Calculated properties

Calculations on vacancy-assisted La migration in hexagonal osmium (space group P6_3/mmc, No. 194) (substituting for Os, as a complex with a vacant Os site) with optB86b-vdW on r2SCAN geometries (remark: the same calculation in r2SCAN missed its lab check on differences between solutes; may not be converged with the cell's size) yield an activation energy for diffusion including vacancy formation, thermal equilibrium vacancies of 4.73 eV and an extrinsic diffusion activation energy (fixed vacancy concentration) of 1.42 eV.

With r2SCAN ΔSCF on r2SCAN+rVV10 geometries, we obtain for a surface N atom (bonded to 2 H, and to O of the adsorbate; donating an H bond to N; 1.8 Å above the adsorbate-free surface's top heavy atom) beside reacted O3 (split into H2NO (with NH2 from the slab, with no bond to the surface) and O2 (on Ga)) on GaN(10-10) with one NH2 adsorbed at each top-layer Ga site and one H at each top-layer N site (surface coverage 1.01 nm⁻²) (remark: its lab check passed, but had no case like this; other products may be lower; less sure, as electrons probably drifted into a level that the hole pulls down) a N 1s core-level binding energy (CLBE, from the surface's pre-adsorption vacuum level, aligned to one measured peak) of 404.81 eV, a binding energy offset of the nitrogen 1s photoemission peak from the substrate's own peak of 3.74 eV and a core-hole screening contribution to the N 1s BE shift relative to the substrate signal of 1.43 eV.

Calculations on the aqueous conversion of [Hf(C5H7NO4)(OH)2(H2O)2] (distorted pentagonal bipyramidal, singlet, ligand bound by 1 amine N and 2 carboxyl O) to [Hf(C5H8NO4)(OH)3(H2O)] (octahedral, singlet, ligand bound by 2 carboxyl O, protonated at amine N) (balanced by liquid water; ligand, in any protonation state: L-glutamate) with LC-ωPBE-D3(BJ)/SMD//B3LYP-D4 with no outer waters (remark: not checked against measurements) yield a standard ΔG at 25 °C of 4.0 kJ mol⁻¹.

With GGA-PBEsol, we obtain for the band of the skeletal bend at CH bonded to two C and Co (the higher in wavenumber of 2 such; 2 modes per cell) at the reacting site after the step aniline → NHPh* + H* (aniline dissociates at a bond to H) on Co(0001) (clean) (0.8 nm² per periodic cell) (remark: such values missed their lab check in r2SCAN+rVV10; the product may have lower forms) an ω_harm (intensity-weighted mean) of 572 cm^-1.

With optB88-vdW//rev-vdW-DF2, we obtain for the reaction RuCl4* + Si* → RuCl3* + SiCl* on Ru/Si-terminated CsCl-type RuSi(110) precovered with 14.4 Si per nm² (0.97 nm² cell) (remark: this method puts whole depositions too far uphill; the surface itself rearranges; an adsorbed state may be short-lived; the layer rearranges into a higher form than its reference, and a lower one may exist) a reaction energy relative to isolated adsorbed species, without coadsorbate interactions of -1.71 eV.

Calculations on the Li_i–Zn_Ga pair in beta-gallium oxide (space group C2/m, No. 12) (charge +2, spin 1, on the Ga site with 4 O at a mean 1.84 Å, about Cs symmetry, nucleus: Ga with 4 O at 1.82 to 1.89 Å, 1.89 Å from the atom with the most spin, mean of 2 alike) with PBEsol on HSE06 geometries yield a ⁶⁹Ga quadrupole coupling constant of 19.2 MHz and an integrated spin magnetization in the atom's Voronoi volume of -0.004 electrons.

Calculations on the O atom (of those within 4 Å) whose 1s level changes most at an O vacancy (charge +2) in Ga-Zn-O in the amorphous phase (Ga:Zn at. ratio 5:1) with r2SCAN meta-GGA (remark: such values missed their lab check; a learned potential made the glass; some sites include a lasting rearrangement of the glass) yield a site-averaged magnitude of C_Q for ¹⁷O (35 sites) of 5.36 MHz, a minimum magnitude of the ¹⁷O quadrupolar coupling constant C_Q over 35 sites of 2.42 MHz, a maximum absolute nuclear quadrupole coupling constant C_Q of oxygen-17 among 35 sites of 7.43 MHz, a standard deviation (1σ) of the magnitude of the ¹⁷O quadrupolar coupling constant C_Q over 35 sites of 1.38 MHz, an absolute value of C_Q(¹⁷O), averaged over the 6 sites with 2 Ga + 1 Zn coordination of 5.58 MHz and an average of abs(C_Q) for oxygen-17 over the 20 sites where it is bound to 3 Ga of 6.13 MHz.

With PBEsol ΔSCF on r2SCAN+rVV10 geometries, we obtain for a Si atom (in C3H9Si; bonded to 3 C, and to O of the surface) of reacted SiMe3F (split into C3H9Si (on O) and F (on Zr)) on bare m-ZrO2(-111) surface (surface coverage 0.75 nm⁻²) (remark: not checked against measurements; other products may be lower) a core-level Si 2p3/2 binding-energy shift (relative to Si bonded to F and 3 C in gaseous SiMe3F) of -1.12 eV.

Calculations on a Rh_Nb center in hexagonal niobium nitride (space group P-6m2, No. 187) with PBEsol on r2SCAN geometries (remark: not checked against measurements) yield a solution energy of Rh relative to bulk Rh and bulk Nb of 3.71 eV.

With PBEsol at r2SCAN's lattice, we obtain for the N_O–Ga_Ge pair in tetragonal germanium dioxide (charge +4, C1 symmetry, local vibrational mode: the 2nd highest of 2 found about its light atoms, mainly a stretch of O-N) (remark: its lab check passed, but had no case like this) a harmonic vibrational frequency of 1166 cm^-1.

Calculations on the V_O–Zn_Al pair in corundum (alumina) (charge 0, spin 1/2, about C1 symmetry, nucleus: O with 4 Al at 1.87 to 1.98 Å, 3.9 Å from the atom with the most spin) with DD-PBE0 on HSE06 geometries yield a Fermi contact hyperfine coupling a_iso of ¹⁷O of -23.4 MHz, a ¹⁷O anisotropic HFCC A_aniso (A∥ = A_iso + 2A_aniso) of -4.62 MHz, a ¹⁷O quadrupolar coupling constant CQ of 2.62 MHz and an integrated spin magnetization in the atom's Voronoi volume of 0.038 electrons.

With rev-vdW-DF2 on r2SCAN+rVV10 geometries, we obtain for the reaction In-O + HBr → In-Br + H-O of one molecule with one In-O bond in amorphous In2O3 network (one typical reaction site, bond length 2.23 Å, first shell of the attacked In: 6 O, of the leaving O: 4 In at 101°, 103° and 114° to the bond) (remark: the same calculation in r2SCAN+rVV10 missed its lab check on reaction energies; a learned potential made the glass; other bonds change too; the search is unsure in glasses with a metal; the molecule falls apart with no barrier; the attacked bond doesn't fully break; the gap nearly closes, so one determinant may be unreliable) an energy of the product minus that of the free molecule plus the empty glass of 1.95 eV.

Calculations on HI* dissociation into H* and I* on PF3-covered Ir(111) (PF3 coverage 2.9 nm⁻²) (slab cell with a surface area of 1.03 nm²) with harmonic transition-state theory on optB88-vdW//rev-vdW-DF2 (remark: the same calculation in rev-vdW-DF2 missed its lab check on clean surfaces' barriers; the saddle is mainly another motion than the bond's breaking) yield a log10 of the forward rate constant in s⁻¹ at 200 °C of 11.2, a log10 of the forward rate constant in s⁻¹ at 300 °C of 11.5, a log10 of the forward rate constant in s⁻¹ at 400 °C of 11.6 and a log10 of the reverse rate constant in s⁻¹ at 300 °C, per site at unit coverages of -1.2.

With HSE06 on r2SCAN+rVV10 geometries, we obtain for polar orthorhombic HfO2 (Pca2₁) with N on 3.12% of anion sites, charge-compensated by vacancies on 1.56% of O sites ((001) film at -2% biaxial strain (Hf32O61N2 cell), homogeneous polar-to-reversed-polar path via tetragonal symmetry) (remark: not checked against measurements) a ferroelectric switching energy barrier of 65.5 meV per formula unit.

Calculations on a N_O center in anatase titanium dioxide (space group I4_1/amd, No. 141) (net spin moment: 1 μB for charge 0, 0 μB for charge -1) with DD-r2SCAN (remark: one charge is never the lowest (negative U)) yield a configuration-coordinate difference ΔQ between the q = 0 and q = -1 equilibrium geometries of 1.67 amu^½ Å and a maximum atomic displacement between charge states 0 and -1 of 0.12 angstrom.

With RPBE//rev-vdW-DF2, we obtain for WCl5 adsorbed on the W-precovered (18.5 nm⁻²), Si-terminated (112) surface of tetragonal WSi2 (slab cell with a surface area of 1.24 nm²) (remark: the same calculation in rev-vdW-DF2 missed its lab check on clean surfaces; an adsorbed state may be short-lived; it may split as it lands; the layer is metastable) an adsorption energy (negative values indicate binding) of -6.03 eV and a weakening of adsorption relative to the clean surface (positive if weaker) of -4.71 eV.

Calculations on a Cu_Hf center in zircon-type hafnium silicate (charge +1, spin 2, about C1 symmetry, nucleus: Si with 4 O at 1.60 to 1.71 Å, 4.11 Å from the atom with the most spin) with PBEsol on HSE06 geometries (remark: a lower, rearranged state exists; the isotropic part lacks core polarization) yield an A_iso(²⁹Si) of 5.28 MHz and a ²⁹Si anisotropic HFCC A_aniso (A∥ = A_iso + 2A_aniso) of -0.34 MHz.

Calculations on an O atom (bonded to 2 In, 1 Ga and 1 Zn; to 1 In, 1 Ga and 1 Zn without the defect; 2.54 Å from the defect) at interstitial H (charge -1; as H on metal; nearest metals Zn at 1.7 Å, Zn at 1.8 Å, In at 3.0 Å, Ga at 3.0 Å and In at 3.2 Å) in amorphous multicomponent oxide with In, Ga and Zn cations in a mole ratio of 2:1:2 with r2SCAN meta-GGA (remark: such values missed their lab check; a learned potential made the glass; usually not the lowest form at this charge) yield a C_Q(¹⁷O) of -3.34 MHz and an electric field gradient asymmetry parameter of 0.71.

With LAK on r2SCAN geometries, we obtain for an O atom (bonded to 2 In and 2 Zn; 3.44 Å from the defect) at an O vacancy (charge +2; the missing O was bonded to 3 In; nearest metals In at 2.0 Å, In at 2.5 Å, In at 3.4 Å, In at 3.5 Å and In at 3.7 Å) in In-Zn-O in the amorphous phase (In:Zn at. ratio 2:1) (remark: such values missed their lab check; a learned potential made the glass) a C_Q(¹⁷O) of 3.75 MHz.

Calculations on ZrN(100) + 14.3 Br/nm² (adsorbed on the bare surface) (0.84 nm² slab cell) with r2SCAN+rVV10 (remark: a rebuilt layer, which a real surface needn't reach; its electronic state is in doubt) yield an average Bader atomic charge before the modification, for lifted surface Zr bonded to 4 of the added Br of 1.99 e, a post-modification mean Bader charge, lifted surface Zr bonded to 4 added Br of 2.32 e, an average length on the unmodified surface of the back bonds to N that stay intact, for surface Zr later lifted and bonded to 4 added Br of 2.293 angstrom and a mean d(Zr–N) of intact back bonds after modification (lifted surface Zr bearing 4 added Br) of 2.053 angstrom.

Calculations on the first transition state in the aqueous oxidation of the Ge-Ge bond of Ge(OGeH3)3-GeH3 (a cluster model of germanium under its native oxide) by peracetic acid (3 further explicit waters, etchant at 1 mol/L, multistep oxidation; at this point: Ge-O forms and 2 H transfers) with B3LYP-D4/C-PCM (remark: a structure keeps a stray imaginary mode; the vibrations don't confirm a saddle) yield a length of the Ge–Ge bond to the leaving group of 2.426 angstrom, a magnitude of the imaginary wavenumber of 23 cm^-1, a d(Ge–O) of the forming bond of 2.627 angstrom and a ∠(incoming group···central atom–leaving group) of 75 deg.

Calculations on adsorbed CH3O on Rh(211) with preadsorbed Cl at 5.6 atoms/nm² (slab cell with a surface area of 1.07 nm²) with rev-vdW-DF2 yield a shortest O-Rh distance (adsorbate O, surface Rh) of 2.01 angstrom, an intra-adsorbate C–H bond length of 1.10 angstrom and an intra-adsorbate C–O bond length of 1.43 angstrom.

Calculations on Al substituting for Ni at the coincidence interface of Si-terminated NiSi2(111) with O-terminated α-quartz SiO2(0001) (Ni replaced by a solute atom 1.3 Å from the interface, coverage one solute per 0.88 nm², 7 and 4 surface cells matched, relative rotation 19.1°, SiO2 strained 2.4% and 2.4%) with r2SCAN meta-GGA (remark: not checked against measurements; an idealized interface, with no sites tried inside the SiO2; the partner has distorted) yield an energy of the segregated solute minus that of the solute on a substitutional site in bulk NiSi2 of -1.64 eV.

Calculations on the gas-to-solid reaction forming one ZrSi2(s) from ZrI4(g) and 4/3 Si3H8(g), with 2 SiI2(g) and 16/3 H2(g) as by-products with rev-vdW-DF2 (remark: this method missed its lab check, putting depositions too far uphill) yield a ΔE_rxn (electronic) of 2.25 eV, a reaction free energy ΔG(T = 200 °C, pi = 1 bar for each gas) of -0.67 eV, a reaction free energy ΔG(T = 300 °C, pi = 1 bar for each gas) of -1.21 eV and a reaction free energy ΔG(T = 400 °C, pi = 1 bar for each gas) of -1.76 eV.

Calculations on Ge dangling bond with two Ge and one O back bonds near the Ge(001)/SiO2 interface (at a depth of 0.6 Å in the Ge from interface 1) with HSE06 hybrid DFT (remark: one site in one model; a metastable level; this method failed its lab check on Si and SiC; includes rebonding) yield a configuration-coordinate difference ΔQ between the +1 and 0 charge states of 9.0 amu^½ Å.

Calculations on NH3-assisted hydrolysis of the Si–O bond at Si(OH)2-O in ring Si(OH)2O(SiH2O), a cluster model of strained SiO2, in aqueous solution (3 additional explicit water molecules, 1 M etchant, associative mechanism) with ωB97M-V/C-PCM//B3LYP-D4 (remark: this method missed its lab check) yield a ΔGRC relative to isolated reactants (T = 25 °C) of 9.9 kJ mol⁻¹, a first transition-state free energy with respect to infinitely separated reactants (silicon–oxygen bond formation and hydrogen transfer, 25 °C) of 23.5 kJ mol⁻¹, a Gibbs energy of the addition intermediate at 25 °C measured from the isolated reactants of -23.7 kJ mol⁻¹, a Gibbs free energy of TS2 (Si–O bond cleavage) relative to the separated reactants at 25 °C of -17.8 kJ mol⁻¹ and a Gibbs free energy change from the separated reactants to the product complex at 25 °C of -79.1 kJ mol⁻¹.

Calculations on the band of the Sn-O stretch of O bonded to Mo and two Sn (3 modes per cell) at the reacting site after the step MoO2Cl2 → MoO2Cl* + Cl* on bare rutile SnO2(110) (1.3 nm² cell) with rev-vdW-DF2 (remark: the product may have lower forms) yield an average bond length for the stretching mode of 2.135 angstrom.

Calculations on an O atom (bonded to 2 Ga and 1 Zn; 2.87 Å from the defect) (the lower in shift of 2 such) at an O vacancy holding one H (charge +1; as H on metal; the missing O was bonded to 1 Ga and 3 Zn; nearest metals Ga at 1.8 Å, Zn at 2.0 Å, Zn at 2.3 Å, Zn at 2.8 Å and Ga at 3.4 Å) in amorphous multicomponent oxide with In, Ga and Zn cations in a mole ratio of 1:3:6 with r2SCAN meta-GGA (remark: not checked against measurements; a learned potential made the glass; without the cell's charged background, about 0.2 eV higher per unit of positive charge; with the core hole its sign may differ) yield an initial-state oxygen 1s core-electron binding energy minus its mean value in the film without defects of 0.42 eV and an O 1s binding energy shift in the initial-state approximation, relative to the same atom without the defect of -0.03 eV.

Calculations on the reaction Si-H* + Ti(C5Me5)(OMe)3 → Si-Ti(C5Me5)(OMe)2* + MeOH (ligand exchange on a hydrogen-ended surface) on Si(100)-2×1 fully terminated by H–Si–Si–H dimers (A_cell = 1.18 nm²) with HSE06-D3(BJ)//r2SCAN+rVV10 (remark: its k-points omit Γ, so the gap may be too wide; the saddle may be that of another motion) yield a calculated gap between the highest occupied and lowest unoccupied levels of the thin slab at the transition state (surface states included) of 2.03 eV.

With ωB97M-V/SMD//B3LYP-D4, we obtain for the aqueous oxidation of the Si-H bond of SiH2(NH2)-H (a cluster model of hydrogen-rich nitride or polysilazane) by HO2⁻ (3 further explicit waters, etchant at 1 mol/L, multistep oxidation) (remark: this method missed its lab check; probably too high, as this functional overestimates saddles with a long O-O bond) a Gibbs energy of the fourth transition state relative to the separated reactants (H-O forms, Si-H breaks and O-O breaks, 25 °C) of 52.1 kJ/mol.

With HSE06 ΔSCF on r2SCAN+rVV10 geometries, we obtain for a C atom (in C10H24N3W; bonded to N and 3 C; C-N 1.44 Å, C-C 1.53 to 1.54 Å) of the adsorbed product of the step O-H* + W(NtBu)2(NMe2)2 → O-W(NtBu)2(NMe2)* + HNMe2 on hydroxylated m-HfO2(-111) slab with 2.3 singly coordinated and 2.3 bridge-bonded OH groups per nm² of surface (surface coverage 0.76 nm⁻²) (remark: not checked against measurements; the product may have lower forms) a core-level C 1s binding-energy shift (relative to C bonded to N and 3 C in gaseous W(NtBu)2(NMe2)2) of 0.23 eV.

Calculations on the reaction H2* + Cl* → HCl* + H* on Si-terminated IrSi(011) (axes b < a < c) precovered with 8.9 Cl per nm² (slab cell with a surface area of 1.57 nm²) with rev-vdW-DF2 (remark: not checked against measurements) yield a reaction energy relative to isolated adsorbed species, without coadsorbate interactions of -0.26 eV.